[r2SCAN+rVV10] HfFe4Pd (space group F-43m), +4.5% shear strain between [110] and [001]: net magnetic moment μ = 1.59 μB per atom
[GGA-PBEsol] TiPdNiGa (space group F-43m): bulk modulus B = 180 GPa
[GGA-PBEsol] rhombohedral S₂SeSn₄Te (space group No. 160): volume = 26.0 A^3/atom
[HSE] rock salt TeZn: density of states within about 0.2 eV of the Fermi energy = 0.374 states/eV per atom, Fermi velocity averaged over the Fermi surface = 6.540 10⁵ m/s